hexagonal Xe in P63/mmc by PBEsol+D3 -> ΔE vs. FCC -0.03 meV atom⁻¹
hcp Ar by HSEsol (remark: doubtful: it includes the strain energy of another functional's geometry) -> ΔE vs. FCC 0.14 meV atom⁻¹